Calculated properties

With PBEsol, we obtain for tetragonal CsNaCo4As4 (P4/mmm) (remark: metallic, and in good metals electrons carry most of the heat) a Debye mean of the sound speeds of 2.42 km/s, a highest sound speed in any direction of 4.82 km/s, a lowest sound speed in any direction of 1.94 km/s, an acoustic impedance of a polycrystal of 24.6 MRayl and a least lattice thermal conductivity at 300 K by Cahill's model of 0.64 W/(m K).